Calculated properties

Calculations on the reaction HCl(g) → HCl(surface, split or whole) on Si(111):H with one H on every top-layer Si atom, after uptake of 3.5 HCl per nm² (1.15 nm² surface cell) with RPBE//r²SCAN+rVV10 (remark: r2SCAN+rVV10 missed its lab check on metals; a rebuilt layer, which a real surface needn't reach) yield an average reaction energy from zero to this coverage of -0.31 eV and an interval-averaged reaction energy (coverage from 2.6/nm² to the current coverage) of -0.61 eV.
With RPBE//r²SCAN+rVV10, we obtain for the reaction HCl(g) → HCl(surface, split or whole) on initially bare monoclinic HfO2(-111), after adsorbing 3.1 HCl per nm² (1.31 nm² cell) (remark: not checked against measurements; a rebuilt layer, which a real surface needn't reach) an average reaction energy from zero to this coverage of -1.10 eV and an interval-averaged reaction energy (coverage from 1.5/nm² to the current coverage) of -0.98 eV.
With rev-vdW-DF2//r²SCAN+rVV10, we obtain for the reaction 2 N(surface) + 3 H2O(g) → 3 O(surface) + 2 NH3(g) on rearranged form of bare β-Si3N4(0001), after replacing 2 N by 3 O at 4.0 places per nm² (1.50 nm² surface cell) (remark: not checked against measurements; a rebuilt layer, which a real surface needn't reach; its edge-sharing tetrahedra may be unusually reactive) an average reaction energy from zero to this coverage of -5.10 eV and an interval-averaged reaction energy (coverage from 2.7/nm² to the current coverage) of -5.05 eV.
With r²SCAN+rVV10, we obtain for the reaction HCl(g) → Cl(surface) + 1/2 H2(g) on copper (100) surface, bare before adsorption, with 11.8 × 10¹⁴ Cl atoms/cm² adsorbed (1.01 nm² surface cell) (remark: this method missed its lab check; a rebuilt layer, which a real surface needn't reach) an average reaction energy from zero to this coverage of -0.90 eV.
With rev-vdW-DF2//r²SCAN+rVV10, we obtain for the reaction O(g) → O(surface) on aluminum (111) surface, bare before adsorption, with 1.2 × 10¹⁴ O atoms/cm² adsorbed (0.83 nm² surface cell) (remark: r2SCAN+rVV10 missed its lab check) an average reaction energy from zero to this coverage of -7.47 eV.
Calculations on the reaction NH2(surface) + 1/2 Br2(g) → Br(surface) + 1/2 N2(g) + H2(g) on Br-substituted AlN(0001) (3.0 NH2 replaced per nm², top Al initially 75% NH2-capped and 25% NH3-capped) (1.00 nm² surface cell) with RPBE//r²SCAN+rVV10 (remark: not checked against measurements; a rebuilt layer, which a real surface needn't reach; the polar slab has an unscreened field) yield an average reaction energy from zero to this coverage of -0.64 eV.